Computed values

Calculations on Re3Si4 [#139] (at 4 GPa) with SG4 yield a mean atomic volume of 13 Å³/atom. With DFT (r2SCAN), we obtain for Cs2Na2Mg4SbAs3 [#107] a mean atomic volume of 31 Å³/atom. With DFT (r2SCAN), we obtain for MgCd3Te3S [#8] a mean atomic volume of 32 Å³/atom. Calculations on Hf2InC [#160] with HSE03 yield a mean atomic volume of 18 Å³/atom.